rev-vdW-DF2 predicts that H12CuSiN2O6 (P-1) (remark: doubtful) has a mean electron mass of 3.72 m_e. LAK predicts that Na3LiZn2S4 (Imm2) has a mean electron mass of 0.28 m_e. r2SCAN predicts that SrTi2GeO6 (P4/mmm) (remark: doubtful) has a mean electron mass of 0.63 m_e. GLLB-SC gives 6H-silicon carbide a mean electron mass of 0.61 m_e. As measured, it has an electron mass of 0.61 m_e (6H). PBEsol+D3 predicts that MgSnO2 (P4mm) (under 6 GPa pressure) has a mean electron mass of 0.54 m_e. PW91 gives YPb2TaO6 (Amm2) (under uniaxial strain of +4.5% in the [010] direction, other dimensions fixed) a mean electron mass of 0.46 m_e. PBEsol gives anti-Ruddlesden–Popper Ca4As2O (I4/mmm) (+1% [001] uniaxial strain) a mean electron mass of 0.26 m_e. PW91 gives HfMoO5 (Pm) (-1.5% biaxial strain in the (001) plane) (remark: doubtful) a mean electron mass of 0.64 m_e. PBEsol gives ordered Si0.5Ge0.5 (R3m) (biaxial ε_∥ = +0.5%, (11-20) plane) (remark: doubtful) a mean electron mass of 0.27 m_e. LDA predicts that GeZrSi2O8 (I-4m2) has a mean electron mass of 0.37 m_e. PBE predicts that ordered Ge0.2Si0.8C (I-4m2) (biaxial ε_∥ = +1.6%, (001) plane) has a mean electron mass of 0.34 m_e. r2SCAN+rVV10 predicts that ordered AlP0.25As0.75 (Pc) (remark: doubtful) has a mean electron mass of 0.31 m_e. WC predicts that an isolated sheet of MoS2 (molybdenum disulfide) has a mean electron mass of 0.45 m_e. PBEsol predicts that Al3Nb3N8 (Pm) has a mean electron mass of 1.06 m_e. PBEsol gives CaSrZr2O6 (Amm2) a mean electron mass of 0.88 m_e. mBJ predicts that InGa3Al2N6 (Cm) (biaxial ε_∥ = +2%, (001) plane) has a mean electron mass of 0.26 m_e. r2SCAN gives CaBaSn2O6 (P4/mmm) a mean electron mass of 0.22 m_e. mBJ predicts that rutile-type vanadium(II) fluoride (biaxial ε_∥ = +0.5%, (001) plane) has a mean electron mass of 1.79 m_e. PBEsol gives ordered Mg0.375Zn0.625S (Pm) a mean electron mass of 0.20 m_e. vdW-DF predicts that GaAl2P2N (Imm2) has a mean electron mass of 0.20 m_e. PBEsol+D3 predicts that Si2GeO6 (C222) has a mean electron mass of 1.68 m_e. r2SCAN predicts that cubic CsO4Cl (F-43m) (+1% uniaxial strain along [110]) has a mean electron mass of 0.57 m_e. PBEsol gives MgZn2Te3 (P3m1) a mean electron mass of 0.10 m_e. WC gives HfGeO4 (R-3m) a mean electron mass of 0.38 m_e.